DFT results

Q: What does r2SCAN meta-GGA give for 6H-CaAlSi?
A: The avg. on-site spring constant k of Ca is 64 N/m, the avg. on-site spring constant k of Al is 130 N/m and the avg. on-site spring constant k of Si is 131 N/m.

Q: What does r2SCAN meta-GGA give for monoclinic BaMg2Al2N4 [Cm, monoclinic]?
A: The avg. on-site spring constant k of Ba is 121 N/m, the avg. on-site spring constant k of Mg is 195 N/m, the avg. on-site spring constant k of Al is 288 N/m and the avg. on-site spring constant k of N is 232 N/m.

Task: estimate the r2SCAN meta-GGA result for NaTi2(PO4)3 [R-3c].
Answer: avg. on-site spring constant k of Na 42 N/m, avg. on-site spring constant k of Ti 388 N/m, avg. on-site spring constant k of P 982 N/m and avg. on-site spring constant k of O 350 N/m

Q: What does r2SCAN+U give for tetragonal Ba2CoSbO6 [I4/mmm, tetragonal]?
A: The avg. on-site spring constant k of Ba is 125 N/m, the avg. on-site spring constant k of Co is 193 N/m, the avg. on-site spring constant k of Sb is 515 N/m and the avg. on-site spring constant k of O is 159 N/m.

Q: What does r2SCAN+rVV10 give for monoclinic C2H6N4NaO4P [C2/c, monoclinic]?
A: The avg. on-site spring constant k of Na is 64 N/m, the avg. on-site spring constant k of C is 933 N/m, the avg. on-site spring constant k of P is 1002 N/m, the avg. on-site spring constant k of O is 400 N/m, the avg. on-site spring constant k of N is 796 N/m and the avg. on-site spring constant k of H is 267 N/m.

Q: What does r2SCAN+rVV10 give for orthorhombic Ba2MnAs2 [Ibam, orthorhombic]?
A: The avg. on-site spring constant k of Ba is 60 N/m, the avg. on-site spring constant k of Mn is 98 N/m and the avg. on-site spring constant k of As is 83 N/m.

Q: What does r2SCAN meta-GGA give for rhombohedral LaBiO3 [R-3, rhombohedral]?
A: The avg. on-site spring constant k of La is 187 N/m, the avg. on-site spring constant k of Bi is 211 N/m and the avg. on-site spring constant k of O is 118 N/m.

Q: What does r2SCAN meta-GGA give for monoclinic KCrSnS4 [Pm, monoclinic]?
A: The avg. on-site spring constant k of K is 29 N/m, the avg. on-site spring constant k of Cr is 181 N/m, the avg. on-site spring constant k of Sn is 188 N/m and the avg. on-site spring constant k of S is 124 N/m.